Simulation summary

## Sc3TaNb2C6 (scandium tantalum niobium carbide) (C2/m)
PET-MAD-S 1.6 (machine-learned potential) results
formation energy from the elements: -0.8 eV/atom

## Y6MnSn2 intermetallic (P-62m)
optB88-vdW results
remark: doubtful: it includes the strain energy of another functional's geometry
formation energy from the elements: -0.4 eV/atom

## In3GaSe4 (indium gallium selenide), two-dimensional (2D) nanosheet
vdW-DF-cx results
remark: doubtful: it includes the strain energy of another functional's geometry
formation energy from the elements: -0.4 eV/atom

## Na2TiTeO6 (R-3)
N12 results
remark: doubtful: it includes the strain energy of another functional's geometry
formation energy from the elements: -1.9 eV/atom

## Ti6VMoC6N2 (Pm)
r²SCAN+SOC results
remark: doubtful: it includes the strain energy of another functional's geometry
formation energy from the elements: -1.1 eV/atom

## V3W5 intermetallic (Im-3m)
RPA@r²SCAN results
formation energy from the elements: -0.1 eV/atom

## MgCd3Zn2Te3Se3 (Cm)
HSE06 results
formation energy from the elements: -0.8 eV/atom

## Rb4IBr3F4 (Amm2)
SevenNet-l3i5 (machine-learned potential) results
formation energy from the elements: -1.9 eV/atom

## In2GaP2Sb (Cm)
SevenNet-l3i5 (machine-learned potential) results
formation energy from the elements: -0.2 eV/atom

## MnPd4Al5 (P4/mmm)
r²SCAN results
formation energy from the elements: -0.8 eV/atom

## ZrRuFeSn intermetallic (P-43m)
GGA-PBEsol results
formation energy from the elements: -0.4 eV/atom

## Ba4Pt4In2SnPbGe8 (I4mm)
rev-vdW-DF2 results
remark: doubtful: it includes the strain energy of another functional's geometry
formation energy from the elements: -0.6 eV/atom